Computed values

Task: estimate the GFN1-xTB (tight binding) result for AlB3As4 in Imm2 (at 1.5 GPa).
Answer: volume 15.0 Å³/atom

Q: What does PBE+D3(BJ) give for MoPtS4 in P-6m2, hexagonal (under uniaxial strain of +0.8% in the [11-20] direction)?
A: The volume is 17.9 Å³/atom.

Q: What does PBEsol give for HfZrN2 in C2, monoclinic?
A: The volume is 11.6 Å³/atom.

Task: estimate the PET-OMat-S (machine-learned potential) result for spinel cobalt rhodite (biaxial ε_∥ = -0.75%, (001) plane).
Answer: volume 11.3 Å³/atom